DFT results

Compound  Space group  Case  Method  Remark  Minimum Ar–Ar nearest-neighbor distance [angstrom]  Closest Ar···Cu contact [angstrom]  Closest Ar···Al contact [angstrom]  Minimum Cu–Cu nearest-neighbor distance [angstrom]  Closest Cu···Al contact [angstrom]  Minimum Al–Al nearest-neighbor distance [angstrom]
CuAl2  I4/mcm  randomly placed Ar atoms on Al sites, 6.2 per 100 lattice sites, or 9% of the Al sites  DFT-PBEsol  the lattice partly rebuilt itself on relaxing; a cell changed shape, which a film might not allow; not fully relaxed  2.68  2.55  2.45  2.33  2.31  2.49